Computed values

trigonal LiCrSnCl6 (P-31c, No. 163) by r²SCAN+U => DOS effective mass md* of the conduction band 4.3 mₑ, effective density of states in the conduction band at 300 K 2.2e+20 cm⁻³, energy distance to the next-lowest conduction band with the same spin orientation 0.02 eV, valence-band hole effective mass 0.63 mₑ, valence band DOS mass 0.59 mₑ, effective density of states for holes at T = 300 K 1.1e+19 cm⁻³